Simulation summary

1. TaPt6Sn (P4/mmm, tetragonal): HISS density of states within about 0.2 eV of the Fermi level 0.335 states/eV per atom
2. AgAl (I41/amd, tetragonal), on the lattice of AgIn: r2SCAN-L density of states within about 0.2 eV of the Fermi level 0.399 states/eV per atom
3. Ti3Pt4 (I4/mmm, tetragonal): r2SCAN-L density of states within about 0.2 eV of the Fermi level 0.782 states/eV per atom
4. Rh3Al (P63/mmc, hexagonal), on the lattice of Rh3In: PBEsol density of states within about 0.2 eV of the Fermi level 0.914 states/eV per atom
5. Au2NiGa (P4/mmm, tetragonal), on the lattice of Ir2NiGa: OFR2 density of states within about 0.2 eV of the Fermi level 0.363 states/eV per atom, mean Fermi velocity 5.834 10⁵ m/s, largest spin moment on one atom 0.000 μB
6. CuAgSb (P4/nmm, tetragonal): r2SCAN density of states within about 0.2 eV of the Fermi level 0.335 states/eV per atom
7. CaFeMnP2 (I-4m2, tetragonal): HSE06 density of states within about 0.2 eV of the Fermi level 0.404 states/eV per atom, shear modulus (Hill average) 87.04 GPa, Young's modulus (Hill average) 197.8 GPa, elastic constant C11 322.3 GPa, elastic constant C12 55.97 GPa, elastic constant C13 24.31 GPa
8. C49 zirconium disilicide, -1% biaxial strain in the (001) plane: r2SCAN+rVV10 density of states within about 0.2 eV of the Fermi level 0.205 states/eV per atom, energy relative to the unstrained cell 2.711 meV/atom, mean in-plane stress, positive in tension -2.682 GPa
9. Ti4AgAl3 (I4/mmm, tetragonal), on the lattice of Sc4AgAl3: LDA density of states within about 0.2 eV of the Fermi level 1.250 states/eV per atom
10. TiVGe (I4/mmm, tetragonal): HSE06 density of states within about 0.2 eV of the Fermi level 0.428 states/eV per atom
11. eta-AuSn4 (Ccce), +1.6% uniaxial strain along [001]: r2SCAN+SOC density of states within about 0.2 eV of the Fermi level 0.418 states/eV per atom, energy relative to the unstrained cell 1.489 meV/atom, uniaxial stress, positive in tension 1.159 GPa
12. Y3Co2Ga (P4/mmm, tetragonal), -1.5% biaxial strain in the (001) plane: LDA (VWN) density of states within about 0.2 eV of the Fermi level 0.656 states/eV per atom, spin polarisation near the Fermi level 5.70 %, largest spin moment on one atom 0.579 μB
13. Zn2In (Cmcm, orthorhombic): PBEsol+SOC density of states within about 0.2 eV of the Fermi level 0.320 states/eV per atom
14. MgSnTe2 (R-3m, rhombohedral): OFR2 density of states within about 0.2 eV of the Fermi level 0.018 states/eV per atom
15. In3Al2N3Sb2 (R3m, rhombohedral): PBEsol density of states within about 0.2 eV of the Fermi level 0.263 states/eV per atom
16. ZrNbWPd (Immm, orthorhombic), +1% uniaxial strain along [010]: optB88-vdW density of states within about 0.2 eV of the Fermi level 0.804 states/eV per atom
17. Ti2ZnAl (P4/mmm): AM05 density of states within about 0.2 eV of the Fermi level 0.972 states/eV per atom, mean Fermi velocity 2.771 10⁵ m/s
18. HfTi2VN4 (P3m1, trigonal): LDA density of states within about 0.2 eV of the Fermi level 0.489 states/eV per atom
19. ordered Sn0.2Si0.8 (I-4m2, tetragonal), on the lattice of GeSi4: LDA density of states within about 0.2 eV of the Fermi level 0.043 states/eV per atom
20. cubic perovskite BaNbO3 (Pm-3m, cubic): WC density of states within about 0.2 eV of the Fermi level 0.242 states/eV per atom
21. AuBe (P213): WC (remark: doubtful: the k-mesh, or the interpolation on it, may be too coarse) density of states within about 0.2 eV of the Fermi level 0.237 states/eV per atom
22. platinum silicide (Pm-3m, cubic), on the lattice of RuSi: rev-vdW-DF2 density of states within about 0.2 eV of the Fermi level 0.279 states/eV per atom, mean Fermi velocity 11.15 10⁵ m/s
23. Mo2RuRh3Si2 (I4mm, tetragonal): HSE06 density of states within about 0.2 eV of the Fermi level 0.313 states/eV per atom
24. MoIr2Zn (P4/mmm, tetragonal): LDA (VWN) density of states within about 0.2 eV of the Fermi level 0.526 states/eV per atom, mean Fermi velocity 6.211 10⁵ m/s